Simulation summary

hydroxylated m-HfO2(001) (7.6 bridging OH nm⁻²), reaction O-H* + Hf(NEtMe)4 → O-Hf(NEtMe)3* + HNEtMe (first ligand exchange), 1.06 nm² supercell | RPBE//r²SCAN+rVV10 (remark: not checked against measurements; crowded by its periodic images) | adsorption energy before reaction (negative if bound): 1.80 eV
gaseous InH2(NiPr2), name: (diisopropylamido)dihydridoindium | ωB97M-V//ωB97X-D3(BJ) | change in the cation's energy on relaxing from the neutral's geometry: -0.55 eV
gas-phase dissociation 2-C5F8 → CF3CF2CCCF2 + F, parent molecule: octafluoro-2-pentyne | r²SCAN-D4//ωB97X-D3(BJ) (remark: not checked against measurements) | bond dissociation energy at 0 K: 4.61 eV
fluorosilicate glass (SiOF) with 7% F (modelled as Si36F8O68), one Ne atom, at one cell's lowest site, centred 3.19 Å from the nearest atom of the undisturbed glass, closest contact Ne to O 3.19 Å, at rest | r²SCAN+rVV10 (remark: the glass is a bond-switching model) | harmonic wavenumber of the guest with the glass held still (highest mode): 60 cm-1 | harmonic wavenumber of the guest with the glass held still (2nd highest mode): 40 cm-1
the aqueous cleavage of the Si-N bond of Si(NH2)F2-NHSiH3 (a cluster model of silicon nitride) by HF2⁻, 3 further explicit waters, etchant at 1 mol/L, associative path | PBE0-D3(BJ)/SMD//B3LYP-D4 (remark: this method missed its lab check) | Gibbs energy of the reactant complex relative to the separated reactants (25 °C): 25.0 kJ/mol | Gibbs energy of the first transition state relative to the separated reactants (Si-F forms and H transfer, 25 °C): 37.2 kJ/mol | Gibbs energy of the first intermediate relative to the separated reactants (adduct, 25 °C): -2.7 kJ/mol | Gibbs energy of the second transition state relative to the separated reactants (2 H transfers, 25 °C): 22.8 kJ/mol | Gibbs energy of the second intermediate relative to the separated reactants (adduct, 25 °C): -1.3 kJ/mol | Gibbs energy of the product complex relative to the separated reactants (25 °C): -79.8 kJ/mol
gaseous POBr3⁺, doublet, cation of: tribromooxophosphorus | ωB97X-D3(BJ) | largest Br-P-O angle: 114 degrees
amorphous 1:1:2 indium-gallium-zinc oxide, Zn atom (bonded to 4 O at 1.94 to 2.03 Å), quenched structure 2, no defects | r²SCAN with semicore states (remark: such values missed their lab check; a learned potential made the glass) | quadrupole coupling C_Q of ⁶⁷Zn: 23.5 MHz
reaction Cu(hfac)(vtms)* → Cu(CF3C(O)CC(CF3)O)(vtms)* + H* on Al-terminated θ-CuAl2(001) precovered with 15.9 Al per nm², 1.83 nm² cell, hfac: hexafluoroacetylacetonate, vtms: vinyltrimethylsilane, SiC5H12 | harmonic transition-state theory on rev-vdW-DF2 (remark: this method missed its lab check on clean surfaces' barriers; the surface itself rearranges; a bond is so stretched that an adsorbate may be little more than its pieces; an adsorbed state may be short-lived; it may split as it lands; the barrier may be far too high, as the path may not begin at the reactant's lowest pose; may be too fast, as any rise to the separated fragments isn't counted) | log10 of the forward rate constant in s⁻¹ (200 °C): -11.8 | log10 of the forward rate constant in s⁻¹ (300 °C): -7.3 | log10 of the forward rate constant in s⁻¹ (400 °C): -4.1
aqueous MoO2(OH)-OMoO2OH + H2O2 reaction (Mo–O cleaved, etchant O–O bond preserved, MoO3 cluster model), explicit solvation by 3 further H2O, 1 mol dm⁻³ etchant, mechanism in which the metal first coordinates the new ligand | ωB97M-V/SMD//B3LYP-D4 (remark: this method missed its lab check; no saddle was found, so a constrained structure stands in for it; includes the metal's uptake of water; the metal may hold too few waters; forms with a further bridge, which can be much lower, were left out) | Gibbs energy of the first transition state relative to the separated reactants (Mo-O forms, 25 °C): 31.1 kJ/mol
bare amorphous Al2O3 substrate, reaction [C4H12NSi]* + Hf(NMe2)4 → NMe2* + [C4H12NSi]Hf(NMe2)3* (Hf(NMe2)4 = tetrakis(dimethylamido)hafnium) at a full inhibitor layer of (dimethylamino)trimethylsilane (bound by SiMe3(NMe2) → SiC4H12N* + CH3*; 0.9 per nm²), at a gas pressure of 10 Pa, in a 1.11 nm² simulation cell | transition-state theory on r²SCAN+rVV10 (remark: not checked against measurements; a higher saddle may lie on the way; an unconfirmed saddle; one patch of a glass that a learned potential made; the product can fall back, so it assumes a further step that takes 1 s; with estimated vibrations) | log10 of the net rate per site in s⁻¹, ignoring competing reactions (150 °C): -6.8 | log10 of the net rate per site in s⁻¹, ignoring competing reactions (250 °C): -8.8 | log10 of the net rate per site in s⁻¹, ignoring competing reactions (350 °C): -10.2
Ag3 Al2 La1 (P6/mmm), r²SCAN geometry | PBEsol + Boltzmann transport with a constant relaxation time (remark: the same calculation in r2SCAN missed its lab check on Hall coefficients for a constant mean free path) | ordinary weak-field Hall coefficient at 295 K (negative if electron-like) (field along a): -0.310 ×10⁻¹⁰ m³/C | ordinary weak-field Hall coefficient at 295 K (negative if electron-like) (field along c): 5.23 ×10⁻¹⁰ m³/C | ordinary weak-field Hall coefficient at 295 K (negative if electron-like) (averaged over directions): 1.54 ×10⁻¹⁰ m³/C
gaseous Hf(MeCp), name: (methylcyclopentadienyl)hafnium | CCSD(T)//ωB97X-D3(BJ) (remark: not checked against measurements; spin-contaminated; a ground state's spin is unsure) | adiabatic ionization energy: 6.07 eV